Simulation summary

1. Bi2Pt2AuTe4 (Pbca): DFT-HSE06 calculated bandgap 0.00 eV
2. Pb9Bi8Te9 (Amm2), (010) surface: r2SCAN+rVV10 ionisation energy 4.06 eV
3. LaYO₂F₂ (R3m): an estimate of Ce³⁺'s light (r2SCAN+U ΔSCF and a learned potential's force constants, scaled to measurement) estimated Eem (Ce³⁺, 5d→4f) 3.18 eV
4. SrZn2P2 (P-3m1), (0001) surface: DFT-r2SCAN surface energy 0.58 J m-2
5. NiPd₃Be₄ (P4/mmm), compare: mixture: PBEsol against the same mixture relaxed again PBEsol energy relative to the mixture of competing phases 10 meV per atom
6. LuCuO₂ (P6₃/mmc): DFT-HSE06 calculated smallest valence-to-conduction band separation at the same k-point 4.13 eV, calculated band gap with SOC 3.89 eV
7. Lu7HfW11SbO48 (P1): DFT-r2SCAN E_f -2.77 eV/atom
8. GaAlTe2 (P-6m2): the study of doping limits (r2SCAN+rVV10, against HSE06's band edges) p-type doping limit above the VBM -0.78 eV